DFT results

crystal & space group & method & electron effective mass m* [mₑ] \\
\hline
ZrS2 & P63mc, No. 186 & optB86b-vdW & 0.69 \\
α-BeCl2 & - & PBEsol+D3 & 0.38 \\